Computed values

We ran transition-state theory on rev-vdW-DF2//r2SCAN+rVV10 on tetrakis(dimethylamido)molybdenum adsorbed on a full inhibitor layer of butanethiol (bound by BuSH → C4H9* + S* + ½ H2; 2.7 per nm²) on bare W(110) slab (1.48 nm² cell) (remark: not checked against measurements; with estimated vibrations) and found that its Arrhenius activation energy of molecular desorption (250 °C) is 0.77 eV, its log10 of the rate constant of molecular desorption in s⁻¹ (150 °C) is 9.4, its log10 of the rate constant of molecular desorption in s⁻¹ (250 °C) is 11.2 and its log10 of the rate constant of molecular desorption in s⁻¹ (350 °C) is 12.4.

When (diethylamino)trimethylsilane adsorbed on bare Ru(0001) (1.01 nm² cell) is calculated with transition-state theory on optB88-vdW//r2SCAN+rVV10 (remark: not checked against measurements), the Arrhenius activation energy of molecular desorption (250 °C) is 1.05 eV, the log10 of the rate constant of molecular desorption in s⁻¹ (150 °C) is 6.5, the log10 of the rate constant of molecular desorption in s⁻¹ (250 °C) is 8.9, the log10 of the rate constant of molecular desorption in s⁻¹ (350 °C) is 10.5 and the log10 of the rate constant of molecular desorption in s⁻¹ (450 °C) is 11.6.

When trimethylaluminium adsorbed on a full inhibitor layer of acetic acid (bound by AcOH + OH* → C2H3O2* + H2O; 3.4 per nm²), less one molecule per cell, on non-crystalline SiO2 with 4.1 surface OH groups per square nanometer (1.45 nm² cell) is calculated with transition-state theory on ωB97M-V//r2SCAN+rVV10 (remark: not checked against measurements; one patch of a glass that a learned potential made; the slab has a lower form; with estimated vibrations), the Arrhenius activation energy of molecular desorption (250 °C) is 1.08 eV, the log10 of the rate constant of molecular desorption in s⁻¹ (150 °C) is 5.7, the log10 of the rate constant of molecular desorption in s⁻¹ (250 °C) is 8.1 and the log10 of the rate constant of molecular desorption in s⁻¹ (350 °C) is 9.8.

When HfI4 adsorbed on a full inhibitor layer of (dimethylamino)trimethylsilane (bound by SiMe3(NMe2) + H* → SiC3H9* + C2H7N; 2.5 per nm²), less one molecule per cell, on amorphous HfO2 with 6.7 OH per nm² (1.19 nm² cell) is calculated with transition-state theory on ωB97M-V//r2SCAN+rVV10 (remark: not checked against measurements; it binds more strongly between the inhibitors; one patch of a glass that a learned potential made; with estimated vibrations), the Arrhenius activation energy of molecular desorption (250 °C) is 1.79 eV, the log10 of the rate constant of molecular desorption in s⁻¹ (150 °C) is -2.1, the log10 of the rate constant of molecular desorption in s⁻¹ (250 °C) is 2.0 and the log10 of the rate constant of molecular desorption in s⁻¹ (350 °C) is 4.7.

We ran transition-state theory on HSE06-D3(BJ)//r2SCAN+rVV10 on MoO2Cl2 adsorbed on a full inhibitor layer of phenol (bound by phenol → C6H5O* + H*; 1.7 per nm²), less one molecule per cell, on amorphous Si3N4 with 4.3×10¹⁴ cm⁻² NH2 and 4.3×10¹⁴ cm⁻² NH (1.16 nm² cell) (remark: not checked against measurements; one patch of a glass that a learned potential made; the slab has a lower form; with estimated vibrations) and found that its Arrhenius activation energy of molecular desorption (400 °C) is 1.65 eV, its log10 of the rate constant of molecular desorption in s⁻¹ (250 °C) is 2.7, its log10 of the rate constant of molecular desorption in s⁻¹ (400 °C) is 6.2 and its log10 of the rate constant of molecular desorption in s⁻¹ (550 °C) is 8.5.

We ran transition-state theory on optB88-vdW//r2SCAN+rVV10 on Mo(CO)6 adsorbed on a full inhibitor layer of butyl(dimethylamino)dimethylsilane (bound by SiMe2(nBu)(NMe2) + H* → SiC6H15* + C2H7N; 2.7 per nm²), less one molecule per cell, on non-crystalline Al2O3 with 7.2 surface OH groups per square nanometer (1.11 nm² cell) (remark: not checked against measurements; one patch of a glass that a learned potential made; the reference layer relaxed to a lower form; the slab has a lower form; with estimated vibrations) and found that its Arrhenius activation energy of molecular desorption (250 °C) is 0.53 eV, its log10 of the rate constant of molecular desorption in s⁻¹ (150 °C) is 10.1, its log10 of the rate constant of molecular desorption in s⁻¹ (250 °C) is 11.3 and its log10 of the rate constant of molecular desorption in s⁻¹ (350 °C) is 12.1.

We ran transition-state theory on r2SCAN+rVV10 on bis(ethylcyclopentadienyl)ruthenium adsorbed on a full inhibitor layer of ethanol (bound by EtOH → C2H5O* + ½ H2; 6.7 per nm²), less one molecule per cell, on bare TiN(100) (1.78 nm² cell) (remark: not checked against measurements; its electronic state is in doubt; with estimated vibrations) and found that its Arrhenius activation energy of molecular desorption (250 °C) is 0.62 eV, its log10 of the prefactor of molecular desorption in s⁻¹ (250 °C) is 18.2, its log10 of the rate constant of molecular desorption in s⁻¹ (150 °C) is 10.8 and its log10 of the rate constant of molecular desorption in s⁻¹ (250 °C) is 12.2.

When dicarbonyl(cyclopentadienyl)(ethyl)ruthenium adsorbed on bare Cu(111) slab (0.88 nm² cell) is calculated with transition-state theory on rev-vdW-DF2//r2SCAN+rVV10 (remark: this method missed its lab check on desorption), the Arrhenius activation energy of molecular desorption (250 °C) is 0.56 eV, the log10 of the rate constant of molecular desorption in s⁻¹ (150 °C) is 10.6, the log10 of the rate constant of molecular desorption in s⁻¹ (250 °C) is 11.9 and the log10 of the rate constant of molecular desorption in s⁻¹ (350 °C) is 12.7.